First-principles data

When Hg2Pt (P4/mmm) is measured, the formation enthalpy is -5.5 kcal/mol. When tetragonal Hg2Pt (P4/mmm, tetragonal) is calculated with DFT (r2SCAN), the heat of formation is -0.08 eV/atom.
When tetragonal PS4Y (I-4, tetragonal) is calculated with DFT (r2SCAN) (remark: doubtful: it includes the strain energy of another functional's geometry), the heat of formation is -1.06 eV/atom.